Computed values

With DFT (LDA), we obtain for Al3 Ba1 Mg1 (I-4m2, tetragonal) an electronic density of states near the Fermi level (within about 0.4 eV) of 0.375 states/eV per atom.
Calculations on Ag8 In3 Sr3 (C2/m, monoclinic) with HISS yield an electronic density of states near the Fermi level (within about 0.4 eV) of 0.392 states/eV per atom.
With HISS, we obtain for Ba2Au (I41/amd) an electronic density of states near the Fermi level (within about 0.4 eV) of 0.718 states/eV per atom.
With DFT (r2SCAN), we obtain for thallium on the aluminum site (site 1 of 3) in Al4 Au3 Mg1 Sr2 (C222, orthorhombic) (substitution level 1/12) an electronic density of states near the Fermi level (within about 0.4 eV) of 0.457 states/eV per atom.
With r2SCAN+SOC, we obtain for AuCuSn2 (R-3) an electronic density of states near the Fermi level (within about 0.4 eV) of 0.333 states/eV per atom.
Calculations on lead on the gallium site in B2 Ga1 Mg2 Rh5 (P4/mbm, tetragonal) (substitution level 1/4) with MS0 yield an electronic density of states near the Fermi level (within about 0.4 eV) of 0.243 states/eV per atom.
With DFT (PBEsol), we obtain for copper on the platinum site in Ba1 P2 Pt1 (P2/m, monoclinic) (substitution level 1/8) an electronic density of states near the Fermi level (within about 0.4 eV) of 0.177 states/eV per atom.
With DFT (r2SCAN), we obtain for Mo1 Si2 W1 Zr2 (C2/m, monoclinic) an electronic density of states near the Fermi level (within about 0.4 eV) of 0.453 states/eV per atom and a ZrMoSi–ZrWSi mixing energy (I4/mmm endmembers as reference) of 0.876 meV/atom.
Calculations on antimony on the selenium site (site 1 of 2) in VSe2 (vanadium diselenide) (P6_3/mmc, hexagonal) (Sb doping level: 12.5%) with DFT (LDA) yield an electronic density of states near the Fermi level (within about 0.4 eV) of 0.677 states/eV per atom, a spin polarization P close to the Fermi level of -3.75 %, a net spin magnetic moment per cell of 2.192 Bohr magnetons and a max. atomic spin moment ms of 0.688 Bohr magnetons.
With DFT (PBEsol), we obtain for antimony on the tellurium site in a sheet of S3 Ta1 Te1 W1 (substitution level 1/6) an electronic density of states near the Fermi level (within about 0.4 eV) of 0.486 states/eV per atom.
Calculations on copper on the gold site in Au1 La1 Si1 (P6_3/mmc, hexagonal) (Cu doping level: 25%) with DFT (LDA) yield an electronic density of states near the Fermi level (within about 0.4 eV) of 0.613 states/eV per atom.
With DFT (PBEsol), we obtain for a neutral rhodium antisite on the indium site in In2 Mg6 Rh1 (P31m, trigonal) (54 atoms per supercell) an electronic density of states near the Fermi level (within about 0.4 eV) of 0.388 states/eV per atom.
With v2-sregTM, we obtain for Au1 O2 Pd1 (P6_3/mmc, hexagonal) an electronic density of states near the Fermi level (within about 0.4 eV) of 0.577 states/eV per atom.
With r2SCAN+SOC, we obtain for C6 Ti1 Zr5 (P-1, triclinic) an electronic density of states near the Fermi level (within about 0.4 eV) of 0.138 states/eV per atom.
Calculations on a neutral palladium antisite on the antimony site (site 2 of 2) in Ga1 Pd12 Sb3 (P4/mmm, tetragonal) (32 atoms per supercell) with DFT (PBEsol) yield an electronic density of states near the Fermi level (within about 0.4 eV) of 0.588 states/eV per atom.
Calculations on strontium on the barium site in Ba4 Ca5 (I4/mmm, tetragonal) (substitution level 1/12) with DFT (r2SCAN) yield an electronic density of states near the Fermi level (within about 0.4 eV) of 1.429 states/eV per atom.